Calculated properties

substitutional Ag on the Mo site in freestanding 2H-MoTe2 monolayer; r2SCAN+rVV10; stable charge state at midgap Fermi level: 0.00 e
surface reaction Rh(CH2CHCH2)3(ads) + O(ads) → Rh(CH2CHCH2)2(ads) + CH2CH(CH2)O(ads) on Rh(100); RPBE//rev-vdW-DF2 (remark: a bond is so stretched that an adsorbate may be little more than its pieces; the barrier may be far too high, as the path may not begin at the reactant's lowest pose; the path may not begin at the reactant's pose; DFT didn't follow the whole path); reaction barrier referenced to the separately adsorbed reactants: 1.19 eV
InF3(01-12), reaction In* + 3 F* + 3 Hdmae(g) → In vacancy + In(dmae)3(g) + 3 HF(g) (dmae = 2-dimethylaminoethoxide) at a top In atom (originally bonded to 6 F), 1.17 nm² cell; r2SCAN+rVV10 (remark: this method missed its lab check on which materials etch); energy change of the overall reaction per etched atom: 4.13 eV
amorphous SiO2 with 4.1 Si-CH3 per nm², one impact of a neutral 35 eV Ar atom, incident along the normal, aimed at a point 0.1 Å from the middle of the widest gap between the top atoms, on a line that passes 1.83 Å from O 1.7 Å below the top and 1.53 Å from O 2.5 Å below the top, slab at 0 K, depths below the host's highest atom, negative above it; r2SCAN molecular dynamics (remark: the total energy wasn't well conserved; one trajectory, not a mean; a learned potential made the glass); kinetic energy of the impinging particle at a simulation time of 31.8 fs: 23.25 eV; kinetic energy of the impinging particle at a simulation time of 37.8 fs: 11.67 eV; kinetic energy of the impinging particle at a simulation time of 135.5 fs: 3.49 eV; kinetic energy of the impinging particle at a simulation time of 299 fs: 1.73 eV; kinetic energy of the impinging particle at a simulation time of 456.5 fs: 1.28 eV; kinetic energy of the impinging particle at a simulation time of 665 fs: 1.05 eV